First-principles data

* ZrOSe in P4/nmm, no. 129: DFT-r2SCAN shear modulus (Hill average) 80.40 GPa, Young's modulus (Hill average) 204.8 GPa, elastic constant C11 264.4 GPa, elastic constant C12 132.7 GPa, elastic constant C13 103.9 GPa
* GaLuB₂O₆ in R-3, no. 148: PET-OMAD-S (machine-learned potential) shear modulus (Hill average) 68.76 GPa, Young's modulus (Hill average) 178.6 GPa, elastic constant C11 291.6 GPa, elastic constant C12 111.2 GPa, elastic constant C13 96.16 GPa, elastic constant C33 181.4 GPa
* Al₃Cu₂PdZrSc₂ in Amm2, no. 38: PET-OMat-S (machine-learned potential) shear modulus (Hill average) 41.40 GPa, Young's modulus (Hill average) 109.7 GPa, Poisson's ratio (Hill average) 0.325, longitudinal speed of sound in a polycrystal 5.478 km/s, transverse speed of sound in a polycrystal 2.790 km/s, elastic Debye temperature 360.6 K
* HgCdSSe in R3m, no. 160: DFT-PBEsol shear modulus (Hill average) 15.49 GPa, Young's modulus (Hill average) 42.52 GPa, elastic constant C11 81.54 GPa, elastic constant C12 44.80 GPa, elastic constant C13 40.04 GPa, elastic constant C33 87.64 GPa
* HgAg₂GeSe₃Te in Cm, no. 8: DFT (LDA) shear modulus (Hill average) 15.33 GPa, Young's modulus (Hill average) 41.86 GPa, Poisson's ratio (Hill average) 0.365, longitudinal speed of sound in a polycrystal 3.277 km/s, transverse speed of sound in a polycrystal 1.512 km/s, elastic Debye temperature 170.3 K
* Pt₇PdZr in Fmm2, no. 42: EAM (force field) shear modulus (Hill average) 32.00 GPa, Young's modulus (Hill average) 91.32 GPa, highest zone-centre vibration of the computed cell 201.1 cm⁻¹, energy of mixing from ZrPt8 and ZrPd8 in the I4/mmm structure -3.213 meV/atom, Poisson's ratio (Hill average) 0.427, longitudinal speed of sound in a polycrystal 3.718 km/s
* V6CN2 in P-31m: SevenNet-0 (machine-learned potential) shear modulus (Hill average) 71.84 GPa, Young's modulus (Hill average) 199.2 GPa, elastic constant C11 381.6 GPa, elastic constant C12 251.8 GPa, elastic constant C13 251.7 GPa, elastic constant C33 362.7 GPa
* GaAuBaGe₂ in I-4m2, no. 119: PET-MAD-S 1.6 (machine-learned potential) shear modulus (Hill average) 23.01 GPa, Young's modulus (Hill average) 61.20 GPa, elastic constant C11 89.35 GPa, elastic constant C12 43.03 GPa, elastic constant C13 49.53 GPa, elastic constant C33 77.53 GPa
* SnMgBeSiP₄ in I-4, no. 82: PET-MAD-S 1.6 (machine-learned potential) shear modulus (Hill average) 39.51 GPa, Young's modulus (Hill average) 100.3 GPa, elastic constant C11 103.2 GPa, elastic constant C12 54.03 GPa, elastic constant C13 54.09 GPa, elastic constant C33 122.9 GPa
* SnSi5C6 in P1: PET-OMat-S (machine-learned potential) shear modulus (Hill average) 136.4 GPa, Young's modulus (Hill average) 323.9 GPa, highest zone-centre vibration of the computed cell 942.4 cm⁻¹, energy of mixing from SiC and SnC in the Imm2 structure 63.98 meV/atom, Poisson's ratio (Hill average) 0.188, longitudinal speed of sound in a polycrystal 9.556 km/s
* InCdAsS in R3m, no. 160: DFT-PBEsol shear modulus (Hill average) 22.22 GPa, Young's modulus (Hill average) 59.04 GPa, elastic constant C11 93.65 GPa, elastic constant C12 42.57 GPa, elastic constant C13 36.15 GPa, elastic constant C33 98.86 GPa
* AgYNa₂I₆ in R3, no. 146: MACE-MPA-0 (machine-learned potential) shear modulus (Hill average) 3.50 GPa, Young's modulus (Hill average) 9.34 GPa, elastic constant C11 19.05 GPa, elastic constant C12 10.48 GPa, elastic constant C13 5.54 GPa, elastic constant C33 10.21 GPa